## rhombohedral Ge₃Si₄C₇ (R3m)
HSE12s+SOC results
electron band mass: 0.43 m_0

## tetragonal SrAg₂S₂ (I4/mmm)
MS1 results
electron band mass: 0.20 m_0

## monoclinic LaScIn₂N₄ (C2/m)
SOGGA results
electron band mass: 0.20 m_0

## triclinic In₂AlGaTe₆ (P1)
HSE06 results
electron band mass: 0.33 m_0

## Ag2Ga2S3Te (C2)
EV93 results
electron band mass: 0.18 m_0

## tetragonal Au₂CdSiTe₄ (I4̄)
mBJ results
electron band mass: 0.05 m_0

## rhombohedral YInCO (R3̄m)
PBEsol results
electron band mass: 0.23 m_0

## Rb2ZnCdOSe2 (Cm)
mBEEF results
electron band mass: 0.26 m_0

## monoclinic Ge₂TeS₂Se (Cm)
r2SCAN+D3(BJ) results
electron band mass: 0.55 m_0

## orthorhombic Ba₂MgBi₂ (Cmc2₁)
vdW-DF-cx results
electron band mass: 0.08 m_0

## monoclinic SnSiO₄ (P2/c)
LDA results
electron band mass: 0.30 m_0

## MgZn3Se3Te (R3m)
PBEsol results
electron band mass: 0.11 m_0

## rhombohedral CaB₂GeO₆ (R3̄)
PBEsol results
electron band mass: 1.36 m_0

## Cd4ZnHgSe6 (P1)
r2SCAN results
electron band mass: 0.08 m_0

## triclinic Co₄Sb₃AsS₄ (P1)
MS1 results
electron band mass: 2.34 m_0

## trigonal TiPt₂O₆ (P3̄1m)
r2SCAN results
electron band mass: 0.63 m_0